First-principles data

Compound & Space group & Method & Result \\
\hline
ordered Ba$_{0.5}$Sr$_{0.5}$V$_2$N$_4$ & P-31m, #162 & DFT-r2SCAN & electron density of states mass 14 m_e; effective density of conduction states at 300 K 1.3e+21 per cm³; distance to the next conduction band 0.16 eV; hole mass 2.1 m_e; hole density of states mass 5.7 m_e; effective density of valence states at 300 K 3.4e+20 per cm³ \\
LiClO4·3H2O & P63mc & r2SCAN+rVV10 & electron density of states mass 0.58 m_e; effective density of conduction states at 300 K 1.1e+19 per cm³; distance to the next conduction band 1.48 eV; hole mass 15 m_e; hole density of states mass 17 m_e; effective density of valence states at 300 K 1.7e+21 per cm³ \\
Cs$_3$Cu$_3$P$_2$ & R-3m, #166 & r2SCAN+rVV10 & electron density of states mass 0.92 m_e; effective density of conduction states at 300 K 2.2e+19 per cm³; distance to the next conduction band 0.00 eV; hole mass 1.3 m_e; hole density of states mass 2.8 m_e; effective density of valence states at 300 K 1.2e+20 per cm³ \\
GaSeBr$_7$ & Pc, #7 & r2SCAN+rVV10 & electron density of states mass 6.0 m_e; effective density of conduction states at 300 K 3.7e+20 per cm³; distance to the next conduction band 0.00 eV; hole mass 4.7 m_e; hole density of states mass 4.9 m_e; effective density of valence states at 300 K 2.7e+20 per cm³ \\
KTb(C2O4)(SO4)·H2O & P21/c & r2SCAN+rVV10 & electron density of states mass 4.4 m_e; effective density of conduction states at 300 K 2.4e+20 per cm³; distance to the next conduction band 0.00 eV; hole mass 20 m_e; hole density of states mass 14 m_e; effective density of valence states at 300 K 1.3e+21 per cm³ \\
orthorhombic CoWO3F2 & Cmcm, orthorhombic & r2SCAN+U & electron density of states mass 2.7 m_e; effective density of conduction states at 300 K 1.1e+20 per cm³; distance to the next conduction band of its spin 0.02 eV; hole mass 8.4 m_e; hole density of states mass 10 m_e; effective density of valence states at 300 K 8.3e+20 per cm³ \\
NaGdCl$_4$ & P-1, #2 & r2SCAN+rVV10 & electron density of states mass 41 m_e; effective density of conduction states at 300 K 6.5e+21 per cm³; distance to the next conduction band of its spin 0.02 eV; hole mass 5.2 m_e; hole density of states mass 6.0 m_e; effective density of valence states at 300 K 3.7e+20 per cm³ \\
CaCuCmO$_3$Cl & P4/nmm, #129 & DFT-r2SCAN & electron density of states mass 2.7 m_e; effective density of conduction states at 300 K 1.1e+20 per cm³; distance to the next conduction band of its spin 0.00 eV; hole mass 8.3 m_e; hole density of states mass 7.4 m_e; effective density of valence states at 300 K 5e+20 per cm³ \\